According to r²SCAN+rVV10, Ac4Ir2Se (actinium iridium selenide) [#166] has a wavelength at the reflectance minimum of 540 nm and a reflectance at the dip minimum of 29 %.

At the r2SCAN level, Na3AlH6 (sodium aluminum hexahydride) [#225] shows a distance to the convex hull of 34 meV/atom, a cohesive energy per atom of 2.31 eV per atom and a theoretical density of 1.49 g/cc. In experiments on Na3AlH6 (P21/c), the density is 1.45 g/cm³.

According to r²SCAN shifted to the HSE06 gap, CuZn2TeO6 [#14] has a n(0) of 2.02, an electronic part of the relative permittivity (ε_el) of 4.09, a refractive index n (λ = 589 nm) of 2.08, a Δn (long-wavelength limit) of 0.115, a birefringence (λ = 589 nm) of 0.150 and a V-number of 23.

At the r2SCAN level, Sr4TiRuO8 [Cmmm] shows a 11 component of the elastic stiffness tensor in Voigt notation of 221 GPa, a 12 component of the elastic stiffness tensor in Voigt notation of 84.3 GPa, a 13 component of the elastic stiffness tensor in Voigt notation of 84.8 GPa, a 22 component of the elastic stiffness tensor in Voigt notation of 255 GPa, a 23 component of the elastic stiffness tensor in Voigt notation of 84.2 GPa and a 33 component of the elastic stiffness tensor in Voigt notation of 222 GPa.

At the r2SCAN level, GeSiON2 [#4] shows a B/G of 1.27, a compressional wave velocity of 7.53 km/s, a transverse elastic wave velocity v_t of 4.67 km/s, an average elastic wave velocity v_m of 5.15 km/s, a Debye temperature θ_D of 655 K and a κ_L,min of 1.7 W/m·K.

At the r2SCAN level, intermetallic Ni2IrGa [#123] shows an imaginary dielectric function ε_2 (interband only) at 3 eV of 14 and an imaginary dielectric function ε_2 (interband only) at 5 eV of 6.8.

According to r2SCAN, ZnBe2Cl6 (zinc beryllium chloride) [#15] has a 3d-projected electron count per Zn site in the occupied bands of 10, a DOS-weighted average of E − E_VBM over occupied Zn 3d states of -4.91 eV, a 3p-projected electron count per Cl site in the occupied bands of 5.4 and a DOS-weighted average of E − E_VBM over occupied Cl 3p states of -1.59 eV.

According to r2SCAN, intermetallic HfPtZn2 [#63] has an average Hf Bader charge of 1.80 e, an average Pt Bader charge of -1.75 e and an average Zn Bader charge of -0.02 e.

According to r²SCAN+rVV10, Y6GaTe5 (yttrium gallium telluride) [#12] has an imaginary dielectric function ε_2 (interband only) at 3 eV of 4.8 and an imaginary dielectric function ε_2 (interband only) at 5 eV of 8.0.

At the r2SCAN level, CsZnPO4 (cesium zinc phosphate) [#62] shows an electron effective mass along [001] of 0.44 mₑ, an electron effective mass along [010] of 0.44 mₑ and an electron effective mass along the a axis of 0.46 mₑ.

According to r2SCAN, Ag2PbSiS4 [#23] has a m*_DOS (electrons) of 2.8 mₑ, a conduction band effective density of states N_c at 300 K of 1.2e+20 cm⁻³, an energy separation between the two lowest conduction bands of 0.31 eV, an effective hole mass of 0.42 mₑ, a density-of-states mass m_d* for holes of 0.45 mₑ and a N_V (300 K) of 7.6e+18 cm⁻³.

At the r²SCAN+U level, PbNi3(P2O7)2 [#14] shows an electron effective mass of 40.00 mₑ.